At the r2SCAN level, orthorhombic Ca5In2Ga2 (#64) shows a formation energy of -0.43 eV per atom. According to r2SCAN, Hg2Ru2O7 (Fd-3m) has a mean Bader basin volume (Hg) of 17.4 Å³, a mean Bader basin volume (Ru) of 9.7 Å³ and a mean Bader basin volume (O) of 11.3 Å³. According to r2SCAN+rVV10, monoclinic Y6SbTe3Se2 (#12) has a bulk modulus of 71 GPa. According to r2SCAN + spin-orbit coupling, cubic LiTl2AlF6 (#225) has a valence spin splitting of 0.00 meV, a valence spin splitting coefficient α of 0.00 eV Å, a conduction spin splitting of 0.00 meV and a conduction spin splitting coefficient α of 0.00 eV Å. At the r2SCAN+rVV10 level, Li3PrPm2Te6 (C2/m) shows a distance to the next valence band of 0.09 eV. According to r2SCAN+U+rVV10, cubic Rb2NaVBr6 (#225) has an electrons per atom (filled shells, Rb 4p) of 6.0, a band centre from the valence band top (filled shells, Rb 4p) of -9.63 eV, an electrons per atom (filled shells, V 3d) of 3.4, a band centre from the valence band top (filled shells, V 3d) of -1.73 eV, an electrons per atom (filled shells, Br 4p) of 5.6 and a band centre from the valence band top (filled shells, Br 4p) of -1.69 eV. According to r2SCAN, cubic Ba4Mg6F19 (#197) has an absorption of a small sphere in water (400 to 700 nm) of 4.4 μm²/μm³ and an absorption of a small sphere in water (700 to 1350 nm) of 8.8 μm²/μm³. At the r2SCAN+rVV10 level, Sr3Sn2As4 (P21/c) shows a mean electron effective mass of 0.55 electron masses. At the r2SCAN level, hexagonal CaTa6Sn6 (#191) shows a formation energy of -0.16 eV per atom. According to r2SCAN, cubic Sc4RhZn (#216) has a formation energy of -0.50 eV per atom. At the r2SCAN+rVV10 level, HfGeSe3 (Pnma) shows a formation energy of -1.01 eV per atom. According to r2SCAN+rVV10, hexagonal KAs4O6I (#191) has a bulk over shear modulus of 2.11, a longitudinal sound speed of 4.11 km/s, a transverse sound speed of 2.22 km/s, a mean sound speed of 2.47 km/s, a Debye temperature of 280 K and a minimum lattice thermal conductivity of 0.69 W/(m K). According to r2SCAN, tetragonal Ta3Fe2 (#123) has a states at Fermi level with spin-orbit coupling of 0.64 per eV per atom and a cohesive energy with spin-orbit coupling of 6.39 eV/atom. According to r2SCAN, Sc2SnGe (P21/m) has a mean interband ε2 from 800 to 2500 nm of 22. According to r2SCAN+rVV10, monoclinic C14H15ClN2 (#4) has a mean Bader basin volume (C) of 9.0 Å³, a mean Bader basin volume (H) of 6.8 Å³, a mean Bader basin volume (N) of 17.6 Å³ and a mean Bader basin volume (Cl) of 31.8 Å³. At the r2SCAN level, tetragonal Ba5Sr2Ta3O15 (#79) shows a magnetisation of 0.030 T and a spin polarisation at Fermi level of -95 %.